Within r2SCAN, Y2AgAu3Al4 (112) in No. 115 (outermost layer AuAl, subsurface Y2AgAuAl2) is found to have a specific surface energy of 1.23 J m⁻².
The (001) surface of α-Ta5Si3 in I4/mcm (ending in half a plane of Si over 2 Ta) was studied in r2SCAN, where its specific surface energy equals 2.96 J m⁻².
Nb2PS10 (001) in No. 18 (outermost layer S, subsurface 2 S) was studied in r2SCAN+rVV10, where its specific surface energy equals 0.12 J m⁻².
A (0001) slab of calcium zirconium trioxide (CaZrO3) in No. 148 (outermost layer Ca, subsurface 3 O) was studied in r2SCAN, where its specific surface energy equals 0.99 J m⁻².
Within r2SCAN+rVV10, TcSbO2F8 (001) in No. 14 (outermost layer half a layer of F, subsurface half a layer of F, O, F and TcF2) is found to have a specific surface energy of 0.14 J m⁻².
Within r2SCAN, LiPrO2 (001) in No. 14 (outermost layer O, subsurface LiPrO) is found to have a specific surface energy of 1.23 J m⁻².
A (100) slab of strontium phosphinate (Sr(H2PO2)2) in No. 15 (outermost layer 2 H, subsurface P) was studied in r2SCAN+rVV10, where its specific surface energy equals 0.10 J m⁻².
Within r2SCAN, Gd2Au5Al10Si2 (105) in No. 139 (outermost layer Gd, subsurface Al) is found to have a specific surface energy of 1.18 J m⁻².
ReFeP (001) in No. 62 (outermost layer Re, subsurface P) was studied in r2SCAN, where its specific surface energy equals 2.94 J m⁻².
The (11-20) surface of ZnGa4As4S in R3m (ending in ZnGa4As4S over ZnGa4As4S) was studied in r2SCAN, where its specific surface energy equals 0.67 J m⁻².
Within r2SCAN, Dy2Ni3B6 (110) in No. 65 (outermost layer 2 B, subsurface Dy) is found to have a specific surface energy of 2.57 J m⁻².
The (001) surface of α-TiO in C2/m (ending in half a plane of O over TiO) was studied in r2SCAN, where its specific surface energy equals 1.68 J m⁻².
The (001) surface of Sr3V2H2O5 in Immm (ending in O over Sr) was studied in r2SCAN, where its specific surface energy equals 0.75 J m⁻².
ErNiSn (101) in No. 62 (outermost layer Er, subsurface ErNiSn) was studied in r2SCAN, where its specific surface energy equals 1.19 J m⁻².
kagome-staircase nickel orthovanadate (110) (outermost layer O, subsurface half a layer of O and NiVO) was studied in r2SCAN+U, where its specific surface energy equals 1.07 J m⁻².
BiAl2S4 (110) in No. 126 (outermost layer half a layer of Bi, subsurface S) was studied in r2SCAN, where its specific surface energy equals 0.37 J m⁻².
Within r2SCAN+rVV10, the (100) surface of Ba3Ge2N2 in P21/m (ending in Ge over Ba) is found to have a specific surface energy of 0.72 J m⁻².
Within r2SCAN+U+rVV10, C4H20MnN4O18V6 (010) in No. 2 (outermost layer O, subsurface H and OH2) is found to have a specific surface energy of 0.39 J m⁻².
Within r2SCAN, Y7In3N2 (010) in No. 65 (outermost layer Y, subsurface In) is found to have a specific surface energy of 0.66 J m⁻².
The (100) surface of CaTe2O5 in P21/c (ending in O over Te) was studied in r2SCAN, where its specific surface energy equals 0.33 J m⁻².
Within r2SCAN, cubic Laves phase ScCo2 (110) (outermost layer half a layer of Co, subsurface ScCo) is found to have a specific surface energy of 2.16 J m⁻².
Within r2SCAN, Zr2CO (010) in No. 15 (outermost layer O (out of Zr2CO), subsurface Zr2C (out of Zr2CO) and Zr2CO) is found to have a specific surface energy of 2.30 J m⁻².
TaCrP (001) in No. 62 (outermost layer Ta, subsurface P) was studied in r2SCAN, where its specific surface energy equals 2.69 J m⁻².
Fe3AlC (01-12) in No. 166 (outermost layer half a layer of Fe, subsurface FeAlC) was studied in r2SCAN, where its specific surface energy equals 2.42 J m⁻².